{"compound": "Ba6MoWO12", "space_group": "R-3", "system": "+2% biaxial strain in the (10-10) plane, other dimensions held", "method": "PET-MAD-S 1.6 (machine-learned potential)", "strain energy E_s [meV per atom]": 8.901, "mean biaxial stress (tension positive) [GPa]": 3.708}
{"compound": "CdCu2GeS2Te2", "space_group": "Ama2", "system": "(100) in-plane biaxial strain of +2.4%", "method": "MACE-MPA-0 (machine-learned potential)", "strain energy E_s [meV per atom]": 6.990, "mean biaxial stress (tension positive) [GPa]": 1.839}
{"compound": "BaPd2Sb2", "space_group": "I4/mmm", "system": "+1.2% uniaxial strain along [100]", "method": "PET-MAD-S 1.6 (machine-learned potential)", "strain energy E_s [meV per atom]": 1.053, "stress along the uniaxial loading direction (positive for tension) [GPa]": 1.089}
{"compound": "TiUCsTe5", "space_group": "Pmma", "system": "(001) plane strained biaxially by +2.4%, remaining dimensions unchanged", "method": "r2SCAN", "remark": "doubtful", "strain energy E_s [meV per atom]": 6.344}
{"compound": "TiHgCu2S4", "space_group": "I-42m", "system": "uniaxial strain ε = +0.75% along [100]", "method": "WC", "strain energy E_s [meV per atom]": 0.130, "stress along the uniaxial loading direction (positive for tension) [GPa]": 0.270}
{"compound": "anatase titanium(IV) oxide", "space_group": "I41/amd", "system": "(001) in-plane biaxial strain of -1%", "method": "GFN1-xTB (tight binding)", "strain energy E_s [meV per atom]": 1.380, "mean biaxial stress (tension positive) [GPa]": -2.167}
{"compound": "TiHf3S8", "system": "two-dimensional (2D) nanosheet, +3% equibiaxial in-plane strain", "method": "r2SCAN", "strain energy E_s [meV per atom]": 20.38, "average in-plane stress (tensile positive) [N/m]": 2.740}
{"compound": "Al6Ag6WMoTi2", "space_group": "Fmmm", "system": "uniaxial strain ε = -1.2% along [010]", "method": "EAM (force field)", "strain energy E_s [meV per atom]": 0.329, "stress along the uniaxial loading direction (positive for tension) [GPa]": -0.510}
{"compound": "palmierite-type strontium orthovanadate", "system": "uniaxial strain ε = -1.5% along [1-100]", "method": "r2SCAN", "strain energy E_s [meV per atom]": 1.089, "stress along the uniaxial loading direction (positive for tension) [GPa]": -1.470}
{"compound": "VHf2TiO8", "space_group": "C222", "system": "(100) plane strained biaxially by +2%, remaining dimensions unchanged", "method": "CHGNet 0.3.0 (machine-learned potential)", "strain energy E_s [meV per atom]": 10.76, "mean biaxial stress (tension positive) [GPa]": 6.577}
{"compound": "Bi3SbV4O16", "space_group": "P2", "system": "+0.8% biaxial strain in the (100) plane", "method": "PBEsol", "strain energy E_s [meV per atom]": 0.472, "mean biaxial stress (tension positive) [GPa]": 1.014}
{"compound": "sodium chromate(VI) (Na2CrO4)", "space_group": "R-3", "system": "(0001) in-plane biaxial strain of -1%", "method": "PET-OMat-S (machine-learned potential)", "strain energy E_s [meV per atom]": 0.383, "mean biaxial stress (tension positive) [GPa]": -0.412}
{"compound": "B7N3P3As", "space_group": "Imm2", "system": "uniaxial strain ε = +2.4% along [001]", "method": "GFN1-xTB (tight binding)", "strain energy E_s [meV per atom]": 5.958, "stress along the uniaxial loading direction (positive for tension) [GPa]": 8.541}
{"compound": "W3V4", "space_group": "I4/mmm", "system": "strained +3.6% in shear between [110] and [001]", "method": "PET-OMat-S (machine-learned potential)", "strain energy E_s [meV per atom]": 2.335, "shearing stress [GPa]": 1.470}
{"compound": "InGa2PAs2", "space_group": "P3m1", "system": "(0001) in-plane biaxial strain of -3%", "method": "PET-OMAD-S (machine-learned potential)", "strain energy E_s [meV per atom]": 19.01, "mean biaxial stress (tension positive) [GPa]": -4.464}
{"compound": "high-temperature tetragonal NiLa2O4", "system": "(001) in-plane biaxial strain of +1%", "method": "PBEsol", "remark": "doubtful", "strain energy E_s [meV per atom]": 1.473, "mean biaxial stress (tension positive) [GPa]": 2.044}
{"compound": "Ni5Fe", "space_group": "Pmmm", "system": "strained +3.38% in shear between [001] and [010]", "method": "EAM (force field)", "strain energy E_s [meV per atom]": 4.678, "shearing stress [GPa]": 4.016}
{"compound": "chalcopyrite copper thiogallate", "system": "(110) in-plane biaxial strain of -1.2%", "method": "PBEsol", "strain energy E_s [meV per atom]": 3.239, "mean biaxial stress (tension positive) [GPa]": -1.987}
{"compound": "BiBa3O", "space_group": "Pm-3m", "system": "(111) in-plane biaxial strain of +1%", "method": "PET-OMat-S (machine-learned potential)", "strain energy E_s [meV per atom]": 1.315, "mean biaxial stress (tension positive) [GPa]": 0.625}
{"compound": "Co3CuAl3", "space_group": "R3m", "system": "+1.5% uniaxial strain along [0001]", "method": "EAM (force field)", "remark": "doubtful: it relaxed to a cell whose proportions differ from the given one's by over 8%", "strain energy E_s [meV per atom]": 1.253, "stress along the uniaxial loading direction (positive for tension) [GPa]": 1.940}
{"compound": "CuRuCaSi2", "space_group": "I-4m2", "system": "(001) in-plane biaxial strain of -1.5%", "method": "PET-OMat-S (machine-learned potential)", "strain energy E_s [meV per atom]": 3.736, "mean biaxial stress (tension positive) [GPa]": -2.506}
{"compound": "L10 NiFe", "system": "uniaxial strain ε = -2.4% along [001]", "method": "EAM (force field)", "strain energy E_s [meV per atom]": 1.770, "stress along the uniaxial loading direction (positive for tension) [GPa]": -2.081}
{"compound": "Mg4SiGeO8", "space_group": "F-43m", "system": "(001) in-plane biaxial strain of +0.75%", "method": "r2SCAN", "strain energy E_s [meV per atom]": 1.008, "mean biaxial stress (tension positive) [GPa]": 2.550}
{"compound": "triclinic CaGe2O5", "system": "(001) in-plane biaxial strain of -2.25%", "method": "PBEsol", "strain energy E_s [meV per atom]": 9.729, "mean biaxial stress (tension positive) [GPa]": -6.175}